r2SCAN+D4 predicts that tetragonal Al$_{5}$P$_{2}$AsN$_{2}$ [I$\bar{4}$m2] (at 3 GPa) (remark: without LO-TO splitting) has a top optical phonon of 635 cm-1.

SevenNet-0 (machine-learned potential) predicts that orthorhombic Sc-Hf-Zr compound Sc$_{9}$Hf$_{2}$Zr [Immm] (-2.25% uniaxial strain along [010]) (remark: without LO-TO splitting) has a top optical phonon of 159 cm-1.

DFT-r2SCAN gives gamma′-TiCo$_{3}$ (-3.6% biaxial strain in the (111) plane) (remark: doubtful; without LO-TO splitting) a top optical phonon of 342 cm-1.

DFT-HSE06 predicts that BeIn2SnAs2P2 [C2] (at 3 GPa) (remark: without LO-TO splitting) has a top optical phonon of 572 cm-1.